crystal	space group	method	result
AgAuCdSiS4	#82	PET-OMat-S (machine-learned potential)	volume 22.6 Å³ per atom
FrKI2	R-3m	PET-MAD-S 1.6+D3(BJ) (machine-learned potential)	lowest ω_opt(Γ) (< 0 if imaginary) 35.10 cm-1